Computed values

| formula | space group | method | result |
|---|---|---|---|
| monoclinic Tl₂CdBr₈ | C2/m, No. 12 | r2SCAN+rVV10 | average Bader charge of Tl 1.08 e; average Bader charge of Cd 1.08 e; average Bader charge of Br -0.40 e |
| NaCrGe₂O₆ pyroxene | - | DFT-HSE06 | max. abs. magnetic moment per Cr atom (within atomic spheres) 2.45 Bohr magnetons |
| tetragonal CaScMg₂ | P4/mmm, No. 123 | DFT-r2SCAN | atomic volume 27.0 Å³ per atom |
| monoclinic K₂BaUSe₄ | P2/m, No. 10 | r2SCAN+rVV10 | normalized first moment of the occupied U 5f projected density of states about the VBM -0.84 eV; number of electrons in occupied 4p states per Se atom 4.9; normalized first moment of the occupied Se 4p projected density of states about the VBM -2.14 eV |